Q: What does DD-RSH-CAM give for the Cl(S) defect in tungstenite (tungsten disulfide) in P6₃/mmc, no. 194?
A: The distance from the Cl atom to its nearest neighbour, W (charge +1) is 2.45 Å, the displacement of the Cl atom from the lattice site (charge +1) is 0.06 Å, the distance from the Cl atom to its nearest neighbour, W (charge 0) is 2.46 Å, the displacement of the Cl atom from the lattice site (charge 0) is 0.28 Å, the distance from the Cl atom to its nearest neighbour, W (charge -1) is 2.48 Å and the displacement of the Cl atom from the lattice site (charge -1) is 0.53 Å.